1. gas-phase dissociative electron attachment e⁻ + ZnMeEt → ZnEt + CH3⁻: B2GP-PLYP-D3(BJ)//ωB97X-D3(BJ) (remark: not checked against measurements) thermochemical onset at 0 K 3.06 eV
2. a-Si3N4 surface bearing 4.3 NH2 groups and 4.3 NH groups per nm², reaction Hhfac → C5HO2F6* + H* (Hhfac = hexafluoroacetylacetone (enol)), supercell area of 1.16 nm²: r²SCAN+rVV10 (remark: not checked against measurements; its edge-sharing tetrahedra may be unusually reactive; one patch of a glass that a learned potential made; the slab has a lower form) reaction energy from the separated reactants to the adsorbed products -1.42 eV
3. bare W(110), bis(ethylcyclopentadienyl)ruthenium adsorbed on a full inhibitor layer of acetic acid (bound by AcOH → C2H3O2* + ½ H2; 7.4 per nm²), 1.48 nm² cell, gas at 10 Pa: transition-state theory on rev-vdW-DF2//r²SCAN+rVV10 (remark: not checked against measurements; with estimated vibrations) lg θeq for molecular adsorption at 250 °C, with no reactions considered -10.3
4. amorphous 1:1:2 indium-gallium-zinc oxide, Zn atom (bonded to 4 O; 3.49 Å from the defect) at an O vacancy holding two H (charge +2; as one H on metal and a hydroxyl; the missing O was bonded to 2 In and 2 Zn; nearest metals In at 2.0 Å, Zn at 2.5 Å, In at 2.8 Å, Zn at 3.1 Å and Zn at 3.5 Å): DFT-r2SCAN (remark: such values missed their lab check; a learned potential made the glass) electric quadrupole interaction constant C_Q(⁶⁷Zn) 29.8 MHz, electric-field-gradient (EFG) asymmetry η 0.55
5. missing Si atom close to the Si3N4/Si(001) heterointerface, 3.8 Å into Si from interface 2, 4-fold Si-coordinated site: TASK (remark: one site in one model; shallow levels aren't counted; includes a wider rearrangement of the stack) thermodynamically stable charge state with the Fermi level at the Si valence band maximum 0.00 e, equilibrium defect charge for the Fermi level at EC of Si -1 e
6. alpha-Al2O3 [R-3c], Rh replacing Al, neutral defect, directionally averaged: PBEsol (partly with r²SCAN force constants) + T-matrix and Boltzmann transport (remark: the same calculation in r2SCAN missed its lab check) κph (T = 300 K, n_def = 1 × 10¹⁷ cm⁻³) 36.5 W m⁻¹ K⁻¹, phonon thermal conductivity at 300 K and a defect density of 1 × 10¹⁸ cm⁻³ 36.3 W m⁻¹ K⁻¹, lattice thermal conductivity (LTC) with 1 × 10^19 defects/cm^3 at T = 300 K 35.4 W m⁻¹ K⁻¹, lattice thermal conductivity κL (300 K, 1e20 defects/cm³) 29.3 W m⁻¹ K⁻¹, lattice thermal conductivity at 300 K for a defect concentration of 1 × 10²¹ cm⁻³ 15.8 W m⁻¹ K⁻¹
7. dangling bond of N3≡Ga• type near the Si3N4 interface with both polar faces of GaN, 0.6 Å into the GaN from interface 1, the Ga face, (0001), of GaN against Si3N4, total charge +1, reaction: Ga-H + H on an anion → bare Ga + H2: DFT-HSE06 (remark: one path at one site in one model; not checked against measurements) initial state energy (EIS) with respect to the isolated neutral DB, gaseous H2 and a hole at the GaN valence band edge -3.53 eV, energy of the transition state measured from the separated neutral dangling bond, H2 gas molecule and hole at the top of the GaN valence band -2.17 eV, final-state energy minus the summed energies of the lone neutral dangling bond, gas-phase H2 and a hole at the GaN valence band edge -2.53 eV
8. bare NiSi(010), in the setting Pnma, whose b is the shortest axis, surface Ni atom (bonded to 4 Si, and to Cl of the adsorbate; 0.2 Å above the adsorbate-free surface's top heavy atom) beside reacted WCl6 (split into Cl4W (on Ni and Si) and 2 × Cl (on Si)), coverage 0.89 per nm²: r²SCAN ΔSCF on r²SCAN+rVV10 geometries (remark: its lab check passed, but had no case like this; the thin slab distorts; the surface is metastable, as it has a lower form; other products may be lower) ΔEB(Ni 2p3/2) relative to the substrate line -0.85 eV, Ni 2p3/2 CLS in the initial-state approximation, relative to the substrate peak -0.76 eV, final-state (screening) contribution to the Ni 2p3/2 binding energy shift from the substrate line -0.09 eV
9. gas-phase reaction Ga(NEtMe) → Ga(NHMe) + C2H4: r²SCAN-D4//PBE0-D3(BJ) (remark: not checked against measurements) ΔH_rxn at 298 K 89.5 kJ/mol
10. clean (111)B surface of GaAs with 2×2 reconstruction, reaction PH3(g) → PH2* + H* (dissociative adsorption) at two atoms of one trimer (bare As and bare As), surface supercell of 1.66 nm²: HSE06-D3(BJ)//r²SCAN+rVV10 (remark: not checked against measurements) energy of adsorption before reaction, with negative values for bound states -0.39 eV, product energy referenced to the separated reactants -0.21 eV
11. InGaZnO4 in the amorphous state, O atom (bonded to 2 In and 1 Ga; 3.22 Å from the defect) at an O vacancy (charge 0; the missing O was bonded to 2 In and 1 Ga; nearest metals Ga at 1.7 Å, In at 1.9 Å, In at 2.7 Å, In at 3.5 Å and In at 3.6 Å): DFT-r2SCAN (remark: such values missed their lab check; a learned potential made the glass) ¹⁷O NMR quadrupolar coupling parameter C_Q 5.50 MHz, electric-field-gradient (EFG) asymmetry η 0.58
12. hydrolytic Zr–N bond cleavage with H3O⁺ in acidic aqueous solution (oxidised zirconium nitride surface modelled as a Zr(OH)3-NH2 cluster), reactants plus 3 explicit H2O, etchant conc. 1 M, hydrolysis route: ωB97M-V/C-PCM//B3LYP-D4 (remark: this method missed its lab check; the change with temperature is unreliable; the metal has fewer neighbors than in many solids, so may react far more easily than its film; the metal may hold too few waters; ωB97M-V's barriers on metals are below measured ones) per-bond log10 TST rate (rate in s⁻¹) for 1 M etchant at T = 80 °C 2.2, per-bond log10 TST rate (rate in s⁻¹) for 1 M etchant at T = 160 °C 4.2
13. monoclinic HfO2, N interstitial, N↑ − N↓ equivalent to 0 μB at q = +1 and 1 μB at q = 0, higher-lying local minimum at q = 0: DD-r²SCAN (remark: depends on the cell's size; such values missed their lab check) Franck–Condon relaxation energy in charge state +1 after a vertical transition from charge state 0 1.07 eV, Huang–Rhys factor S for relaxation in charge state +1 from the geometry of charge state 0 26, ħΩ (charge +1, +1/0 configuration coordinate) 35 meV, ħΩ (charge 0, +1/0 configuration coordinate) 31 meV
14. CuAu-ordered Ga0.5Al0.5As, Pb replacing Al, chemically ordered alloy: DD-RSH-CAM (remark: spin-orbit coupling matters here, and is left out; this method missed its lab check) charge-state transition level (+/0) referenced to the VBM 1.56 eV, charge-state transition level (+/0) under the CBM 0.47 eV, charge-state transition level (0/−) referenced to the VBM 1.85 eV, charge-state transition level (0/−) under the CBM 0.19 eV
15. clean (0001) surface of ruthenium, reaction SiMe2(nBu)(NMe2) → SiMe2(nBu)* + NMe2* (SiMe2(nBu)(NMe2) = butyl(dimethylamino)dimethylsilane), supercell area of 1.01 nm²: r²SCAN+rVV10 (remark: crowded by its periodic images) dTS(Si–N) of the bond cleaved in the reaction 1.96 Å, lower bound on ν_imag of the transition state 92 1/cm
16. amorphous ternary oxide containing indium and gallium in a mole ratio of 1 to 5, In atom (bonded to 5 O; 3.48 Å from the defect) at an O vacancy (charge 0; the missing O was bonded to 1 In and 3 Ga; nearest metals Ga at 1.3 Å, In at 2.2 Å, Ga at 2.4 Å, Ga at 3.0 Å and In at 3.5 Å): HSE06 on r²SCAN geometries (remark: such values missed their lab check, which had only other elements; a learned potential made the glass) quadrupole coupling constant C_Q of ¹¹⁵In -204 MHz
17. gaseous SiCl(OMe)3, name: chlorotrimethoxysilane: ωB97M-V//ωB97X-D3(BJ) (remark: the ion is at best metastable) root-mean-square radius of the excess electron's orbital at the optimized anion geometry 1.9 Å
18. Ga2O3 in the amorphous state, Ga atom (neighbours O at 1.83, 1.87 and 1.91 Å; H at 1.54 Å; nearest metal Ga at 3.10 Å; 1.54 Å from the defect) at interstitial H (charge -1; as H on metal; nearest metals Ga at 1.5 Å, Ga at 1.9 Å, Ga at 2.9 Å, Ga at 3.2 Å and Ga at 3.3 Å): LAK on r²SCAN geometries (remark: such values missed their lab check; a learned potential made the glass; usually not the lowest form at this charge) ⁷¹Ga quadrupolar coupling constant C_Q 25.5 MHz, electric-field-gradient (EFG) asymmetry η 0.48
19. near-interfacial V_O defect with one H atom added, a-HfO2 on a-In3GaZn2O8, 1.2 Å into the a-In3GaZn2O8 from interface 1: DFT-r2SCAN (remark: one site in one model; the passivant doesn't stay bonded at the defect; not checked against measurements) binding energy of H relative to a free H atom (positive if bound), charge state +1 before and after binding 3.52 eV
20. gas-phase reaction SiH2(NEt2)2 → SiH2(NHEt)(NEt2) + C2H4: transition-state theory on ωB97M(2)//PBE0-D3(BJ) (remark: not checked against measurements) log10 of the high-pressure-limit rate constant in s⁻¹ at 200 °C -19.1, log10 of the high-pressure-limit rate constant in s⁻¹ at 300 °C -13.5, log10 of the high-pressure-limit rate constant in s⁻¹ at 400 °C -9.5
21. dissociation of adsorbed CH3CHCH into adsorbed CH2CHCH and H on the Al/Rh-terminated RhAl(110) surface: harmonic transition-state theory on rev-vdW-DF2 (remark: this method missed its lab check on barriers) log10 of the rate constant of the forward reaction in s⁻¹ at 200 °C 2.8, log10 of the rate constant of the forward reaction in s⁻¹ at 300 °C 4.5, log10 of the rate constant of the forward reaction in s⁻¹ at 400 °C 5.7, log10 kb (s⁻¹ per site, unit coverages) at 300 °C 5.9
22. bare Cu(111), reaction Hf(NMe2)4 → Hf(NMe2)3* + NMe2* (Hf(NMe2)4 = tetrakis(dimethylamido)hafnium) at a full inhibitor layer of diethyl sulfide (bound by Et2S → C4H9S* + ½ H2; 2.7 per nm²), 1.48 nm² cell: r²SCAN+rVV10 (remark: not checked against measurements; a product has no bond to the surface, and might desorb; the inhibitors move aside, over an unknown barrier) reaction energy from the separated reactants to the adsorbed products 0.10 eV
23. tetragonal HfSiO4 [I4_1/amd], B–vacancy defect pair (B_Si–V_O), energetically preferred configuration in each charge state: DFT-HSE06 (remark: not checked against measurements) charge-state transition level (2+/+) referenced to the VBM 0.15 eV, pressure derivative of the (+2/+1) level position above the valence-band maximum -22 meV/GPa, pressure coefficient of the (+2/+1) transition level relative to the conduction band, as depth below the CBM 47 meV/GPa
24. amorphous ternary oxide containing indium and gallium in a mole ratio of 1 to 2, In atom (neighbours O at 2.10, 2.14, 2.19, 2.23, 2.28 and 2.41 Å; H at 2.05 Å; nearest metal Ga at 3.13 Å; 2.05 Å from the defect) at an O vacancy holding two H (charge +1; as two H on metals; the missing O was bonded to 1 In and 2 Ga; nearest metals Ga at 1.8 Å, In at 2.4 Å, In at 3.1 Å, Ga at 3.3 Å and Ga at 3.4 Å): LAK on r²SCAN geometries (remark: a learned potential made the glass; the isotropic part lacks core polarization; this form is never the stable one in HSE06) ¹¹⁵In Fermi contact hyperfine coupling -106 MHz, ¹¹⁵In A-tensor principal value (smallest by absolute value) -82.0 MHz, ¹¹⁵In A-tensor principal value (middle by absolute value) -112 MHz, largest-magnitude eigenvalue of the In-115 hyperfine matrix -123 MHz
25. dissociative ionization of gas-phase SiOFBr by electron impact to give SiFBr⁺ + O + 2e⁻: CCSD(T)//ωB97X-D3(BJ) (remark: not checked against measurements) thermochemical onset at 0 K 15.27 eV
26. [NbOF3(OH)2]²⁻ dianion in the aqueous phase, octahedral, S = 0: ωB97M-V/SMD//B3LYP-D4 with no outer waters highest occupied orbital eigenvalue εH -10.337 eV, LUMO eigenvalue (state may have diffuse character) 0.952 eV, solvation free energy (continuum model) -877.4 kJ/mol, dipole moment about the center of mass 3.66 D
27. the transition state of the gas-phase silylation WH2Cp2 + SiH2Cl2 → WH(SiHCl2)Cp2 + H2, singlet path: ωB97X-D3(BJ) absolute value of the imaginary frequency 1214 1/cm, internuclear distance R(H–Si) of the additional bond between the two reactant fragments 1.74 Å, order of the additional hydrogen-silicon bond between the two reacting species from Mayer analysis 0.26, Hirshfeld charge of the first reactant fragment 0.49 e
28. amorphous ternary oxide containing indium and gallium in a mole ratio of 3 to 1, O atom (bonded to 3 In and 1 Ga; 3.08 Å from the defect) at interstitial H (charge +1; as a hydroxyl; nearest metals In at 2.6 Å, In at 2.7 Å, In at 2.8 Å, In at 2.9 Å and In at 3.0 Å): LAK on r²SCAN geometries (remark: such values missed their lab check; a learned potential made the glass; includes a lasting rearrangement of the glass) ¹⁷O NMR quadrupolar coupling parameter C_Q -1.15 MHz
29. amorphous In-Ga-Zn oxide (In:Ga:Zn = 4:1:1), In atom (with a share of the trapped electrons; neighbours O at 2.13, 2.18 and 2.21 Å; nearest metal In at 2.74 Å; 2.69 Å from the defect) at interstitial H (charge -1; as a hydroxyl; nearest metals Ga at 2.5 Å, In at 2.6 Å, In at 2.7 Å, Ga at 2.8 Å and In at 3.1 Å): LAK on r²SCAN geometries (remark: such values missed their lab check, which had only other elements; a learned potential made the glass; metals trap two of the electrons, and in HSE06 such forms are almost never as stable as charge +1; includes a lasting rearrangement of the glass) quadrupole coupling constant C_Q of ¹¹⁵In 366 MHz, electric-field-gradient (EFG) asymmetry η 0.42
30. neutral Kr atom interacting with a neutral Sr atom in vacuum, vs. Ecm, classical scattering on the repulsive part of V(r), lowest state found: scalar-relativistic MP2 (remark: not checked against measurements; less sure, as one determinant describes the pair poorly) diffusion cross section at 100 eV 5.34 Å², diffusion cross section at 300 eV 3.08 Å², diffusion cross section at 1000 eV 1.55 Å², diffusion cross section at 3000 eV 0.813 Å²
31. Th segregated at the Σ3 (111)[1-10] symmetric tilt grain boundary in fcc Ir, A = 0.77 nm² per solute: RPBE (remark: only its sign in r2SCAN was checked against measurements) Δ(2γ_int) per solute atom in the Rice-Wang model, solute at its most stable site on either fracture surface (negative = embrittling) -3.60 eV
32. CH3CCH adspecies on the Si termination of CoSi2(111): rev-vdW-DF2 closest C(ads)–Si(surf) contact 1.87 Å, closest C(ads)–Co(surf) contact 2.09 Å, d(C–H) in the adsorbate 1.10 Å, longest C–C bond in the adsorbed species 1.51 Å